Calculated properties

* F interface diffusion at the Rh(111) ∥ α-Al2O3(0001) CSL interface (Al-terminated), 3:1 lattice match, 30° rotation, strains of -2.2% and -2.2% in Al2O3: r2SCAN meta-GGA (remark: this method missed its lab check; an idealized interface; some host atoms leave their sites in the lowest form; the cell's two interfaces act on each other across the thin layer) F interstitial migration barrier along [-101] 0.64 eV, F interstitial migration barrier along [1-21] 0.64 eV